DFT results

| Formula | Space group | Method | mh* (10° from a) [m₀] | Effective hole mass at 10 degrees from the direction perpendicular to the a–c plane [m₀] |
|---|---|---|---|---|
| C₃₈H₃₂O₄Si₄ | P-1, no. 2 | r²SCAN+rVV10 | 2.5 | 10 |